Crystal & Symmetry & System & Method & V/N [Å^3/atom] \\
\hline
ordered NaTa$_{0.5}$Nb$_{0.5}$O$_{3}$ & Fm-3m, cubic & under uniaxial strain of -1% in the [110] direction & MACE-MPA-0 (machine-learned potential) & 12.7 \\
half-Heusler yttrium palladium bismuthide & - & - & DFT-PBEsol & 24.2 \\
MoNb & Cmm2, orthorhombic & ε$_{biax}$ = -1% in the (001) plane & DFT-PBEsol & 16.1 \\
SnMgO$_{2}$ & P4mm, tetragonal & - & DFT (LDA) & 16.9 \\